Simulation summary

## Si3BN5 (P-3)
r2SCAN results
formation energy from the elements: -1.24 eV atom⁻¹